formula & symmetry & case & lab value & theory & remark & result \\
\hline
cubic Hf1 O6 Pb2 Ti1 & Fm-3m & - & - & PBEsol & - & hole effective mass mh* harmonically averaged over directions 0.438 m₀; Voigt–Reuss–Hill shear modulus 63.98 GPa; Hill Young's modulus EH 171.9 GPa; single-crystal elastic constant C11 328.6 GPa; single-crystal elastic constant C12 111.1 GPa \\
cubic Nb1 O6 Rb2 Ta1 & Fm-3m & - & - & WC & doubtful & hole effective mass mh* harmonically averaged over directions 1.424 m₀ \\
Si2C3 & I-4m2 & - & - & GFN1-xTB (tight binding) & doubtful & hole effective mass mh* harmonically averaged over directions 0.950 m₀ \\
hexagonal C2 Si1 Ti1 & P63mc & +3.38% shear strain between [1-100] and [0001] & - & PBE & - & hole effective mass mh* harmonically averaged over directions 0.611 m₀; total energy per atom referenced to zero strain 2.266 meV atom⁻¹; tangential stress 1.807 GPa \\
monoclinic ordered SnSe1.25S0.75 & Cm & -1% biaxial strain in the (010) plane & - & LAK & doubtful & hole effective mass mh* harmonically averaged over directions 0.731 m₀ \\
Ge3SiO8 & R-3 & - & - & PBEsol & doubtful & hole effective mass mh* harmonically averaged over directions 0.873 m₀ \\
orthorhombic B2 N1 P1 & Amm2 & at 3 GPa & - & optB88-vdW & doubtful & hole effective mass mh* harmonically averaged over directions 0.546 m₀ \\
orthorhombic Au1 K1 S1 & Cmcm & -1.6% uniaxial strain along [001] & - & r2SCAN & - & hole effective mass mh* harmonically averaged over directions 0.914 m₀ \\
monoclinic B2 Ba1 S4 & Cc & - & - & RPBE & doubtful & hole effective mass mh* harmonically averaged over directions 1.495 m₀ \\
rhombohedral Mg2 Pb1 Te4 Zn1 & R3m & on the lattice of Mg2HgZnTe4 & - & PBE & - & hole effective mass mh* harmonically averaged over directions 0.823 m₀ \\
orthorhombic O6 Pb1 Sn2 Sr1 & Pmm2 & - & - & PBE+D3(BJ) & doubtful & hole effective mass mh* harmonically averaged over directions 1.700 m₀ \\
sphalerite-type cadmium telluride & - & +2.4% uniaxial strain along [110], other dimensions held & unstrained CdTe (F-43m): hole mass = 0.72 m_e & r2SCAN & - & hole effective mass mh* harmonically averaged over directions 0.243 m₀; total energy per atom referenced to zero strain 3.411 meV atom⁻¹; uniaxial stress (tension positive) 1.459 GPa \\